Simulation summary

At the DD-PBE0 on HSE06 geometries level, a magnesium–germanium defect pair (MgAl–GeAl) in 2H-AlN (charge +1, spin 1/2, about Cs symmetry, nucleus: Al with 4 N at 1.87 to 1.91 Å, 1.91 Å from the atom with the most spin, mean of 2 alike) shows a quadrupole coupling eQVzz/h of ²⁷Al of 5.87 MHz and a net spin on the atom (in its Voronoi cell) of -0.004 electrons.